{"formula": "CdC4N2H14Cl4", "sg": "P2_1/c", "xc": "r²SCAN+D4", "E_f [eV per atom]": -0.53}
{"formula": "MgInCrS4", "sg": "Imma", "xc": "HSE06", "computed bandgap [eV]": 2.49}